Calculated properties

When dissociation of adsorbed CH3CH2CH2CH into CH3CH2CH2C* and H* on Si-terminated Mo3Si(110) is calculated with harmonic transition-state theory on rev-vdW-DF2 (remark: this method missed its lab check on barriers), the log10(k_1/s⁻¹), forward step, T = 200 °C is 10.4, the log10(k_1/s⁻¹), forward step, T = 300 °C is 10.9, the log10(k_1/s⁻¹), forward step, T = 400 °C is 11.2 and the base-10 logarithm of the per-site reverse rate constant in s⁻¹ at 300 °C and unit coverages is 11.5.